First-principles data

At the HSE12 level, RbKCl₄F₂ (space group No. 123) (remark: doubtful: it includes the strain energy of another functional's geometry) shows an energy of mixing from RbCl2F and KCl2F in the P4/mmm structure of 4.278 meV/atom.